Simulation summary

[r2SCAN with HSE06's shift] amorphous Si4N5H (mass density 2.957 g cm⁻³) (remark: a learned potential made the glass; this method failed a lab check: refractive index): refractive index at 633 nm = 2.171
[r2SCAN with HSE06's shift] amorphous Zn0.44Ga0.27Sn0.2Si0.09O1.42 (remark: a learned potential made the glass): refractive index at 633 nm = 1.946
[r2SCAN with HSE06's shift] amorphous Ga0.78Zn0.22O1.39 (remark: a learned potential made the glass): refractive index at 633 nm = 1.902
[r2SCAN with HSE06's shift] amorphous silicon lanthanum oxynitride (La/(Si+La) = 0.38, N/(N+O) = 0.2) (remark: a learned potential made the glass): refractive index at 633 nm = 1.855
[r2SCAN with HSE06's shift] amorphous Si86La14 oxynitride with 64% N (remark: a learned potential made the glass): refractive index at 633 nm = 1.948
[r2SCAN with HSE06's shift] amorphous Zn0.42Ga0.29Ge0.29O1.43 (remark: a learned potential made the glass): refractive index at 633 nm = 1.880
[r2SCAN with HSE06's shift] amorphous C-Si-B-N (24 at.% Si, 20 at.% B and 18 at.% N, balance C, mass density 3.048 g cm⁻³) (remark: a learned potential made the glass; this method failed a lab check: refractive index): refractive index at 633 nm = 2.616
[r2SCAN with HSE06's shift] amorphous silicon-boron-carbon-hydrogen (10 at.% Si, 35 at.% B, 30 at.% C and 25 at.% H, mass density 1.457 g cm⁻³) (remark: a learned potential made the glass; this method failed a lab check: refractive index): refractive index at 633 nm = 2.119